Computed values

compound	system	functional	remark	¹⁷O quadrupolar coupling constant C_Q [MHz]	η_Q
InGaZnO4 in the amorphous phase	O atom (bonded to 1 In, 1 Ga and 1 Zn; 2.70 Å from the defect) at an O vacancy holding one H (charge +1; as H on metal; the missing O was bonded to 3 In and 1 Ga; nearest metals In at 1.9 Å, In at 2.1 Å, Ga at 2.4 Å, In at 2.4 Å and Ga at 3.3 Å)	DFT (r2SCAN)	such values missed their lab check; a learned potential made the glass; includes a lasting rearrangement of the glass; the sign means little, as η is near 1	4.72	0.91